DFT results

With ωB97X-D3(BJ), we obtain for gaseous GeH(NMe2)2 (name: bis(dimethylamido)hydridogermanium) a minimum Hirshfeld spin population on a single dimethylamido ligand of 0.14 and a highest sum of Hirshfeld atomic spin populations over one dimethylamido ligand of 0.21.